According to r2SCAN+rVV10 shifted to the HSE06 gap, CdSn2O2IBr (space group Cm) has a calculated blueshift of the absorption onset from the bandgap of 0.18 eV, a lowest photon energy with direct absorption coefficient α_dir ≥ 10 μm⁻¹ of 3.30 eV, an optical absorption coefficient for vertical transitions at a wavelength of 589 nm of 0.00 per μm and a limiting efficiency of a 0.5-micrometre-thick solar cell based on the direct absorption spectrum of 9.3 %. According to r2SCAN+rVV10, C24H38N4NiO4P2S4 (space group P-1) has an average S Bader charge of -0.95 e. At the r²SCAN level, Ti2CrRh5 (space group Pbam) shows a V/N of 14.0 A^3/atom. According to r²SCAN, orthorhombic vanadium pentoxide (V2O5) (space group Pbam, orthorhombic) has an electron effective mass of 1.20 m_e.